We ran r2SCAN meta-GGA on a defect pair of Zn on the Ga site and Al at the Ga position in IGZO (P2/m, no. 10) (Ga and Zn ordered in rows, charge -1) and found that its O Bader charge (one atom, 3.3 Å from the defect center) is -1.39 e, its O Bader charge (one atom, 3.4 Å from the defect center) is -1.29 e and its mean Bader charge per atom for 2 Ga atoms lying 3.6 Å from the defect center is 1.93 e.
We ran optB88-vdW//rev-vdW-DF2 on AlHCl* on Al/Ir-terminated IrAl(110) (remark: the same calculation in rev-vdW-DF2 missed its lab check; a bond is so stretched that an adsorbate may be little more than its pieces) and found that its energy of formation from Al(s) and HCl(g) is -3.47 eV.
We ran HSE06 on r2SCAN+rVV10 geometries on Y-doped polar orthorhombic HfO2 (Pca2₁) with Y on 6.25% of cation sites and charge-compensating vacancies on 1.56% of O sites ((001) film at +3% biaxial strain, one quasi-random Hf30Y2O63 cell) (remark: not checked against measurements) and found that its calculated electronic band gap (counting any defect levels) is 4.99 eV.
We ran RPBE//rev-vdW-DF2 on Al(CH2CHCH2)I2* on Al/Rh-terminated RhAl(110) (remark: the same calculation in rev-vdW-DF2 missed its lab check on binding energies; some starts fell apart, so it may be short-lived) and found that its Gibbs free energy change on adsorption (harmonic) at 200 °C and 10 Pa is -0.29 eV, its Gibbs free energy change on adsorption (harmonic) at 300 °C and 10 Pa is 0.02 eV and its Gibbs free energy change on adsorption (harmonic) at 400 °C and 10 Pa is 0.32 eV.
We ran HSE06 on r2SCAN+rVV10 geometries on tetragonal (P42/nmc) Hf0.5Zr0.5O2 with Ca on 3.12% of the cation sites, compensating vacancies on 1.56% of the O sites and uncompensated vacancies on 1.56% of the O sites (stress-free, one quasi-random Zr16Hf15CaO62 cell) (remark: the same calculation in r2SCAN+rVV10 missed its lab check) and found that its energy relative to the polar o-phase (Pca2_1) is 32.3 meV per formula unit.
When O-site vacancy in amorphous quaternary In–Ga–Zn–O, In:Ga:Zn = 1:1:2 (mean over sites) is calculated with DD-PBE0 (remark: a learned potential made the glass; may be too deep; leaves out levels buried in the valence band, so may be too shallow; some of its traps are shallow in r2SCAN, and may ionise in a larger cell), the E_d − E_C (filled KS defect level), q = 0 is -2.38 eV.
We ran harmonic transition-state theory on RPBE//rev-vdW-DF2 on the splitting of surface-bound MoI into adsorbed molybdenum and iodine atoms on Mo(321) and found that its decadic logarithm of the forward rate coefficient in s⁻¹ at 200 °C is 10.1, its decadic logarithm of the forward rate coefficient in s⁻¹ at 300 °C is 10.5, its decadic logarithm of the forward rate coefficient in s⁻¹ at 400 °C is 10.7 and its log10(k_rev/s⁻¹) at 300 °C, per site at unit coverages is 11.5.
We ran DFT-LDA on a superlattice built from repeated rutile TiO2/GeO2 (110) bilayers (1 and 3 cation planes in turn, stress-free, space group Pmm2, the ideal rutile cell's axes a ≤ b, single domain at 0 K and fixed strain) (remark: the same calculation in r2SCAN+rVV10 missed its lab check; functionals disagree on whether it's polar; the cell is polar, so this may be a frozen ferroelectric's response; undoped rutile TiO2 comes out much too soft) and found that its Tr(ε_static)/3 is 65.3, its total (electronic + ionic) out-of-plane dielectric constant is 18.8, its ε_s along a is 22.6, its static dielectric tensor component ε_bb is 22.6 and its static ε_r along c is 151.